| formula | symmetry | system | theory | refractive index at 589 nm with excitons | experiment |
|---|---|---|---|---|---|
| orthorhombic Ga2SrS2Se2 | Cccm, orthorhombic | - | HSE06+BSE | 2.556 | - |
| orthorhombic PbO | - | - | HSE06+BSE | 2.937 | refractive index 2.61 (massicot, at 589 nm) |
| CsKH2O2 | P1 | - | HSE06+BSE | 1.754 | - |
| spinel Si3N4 | - | [001] axis strained uniaxially by +2.4% | HSE06+BSE | 2.269 | unstrained Si3N4 (phase not stated): refractive index 2 (at 500 nm) |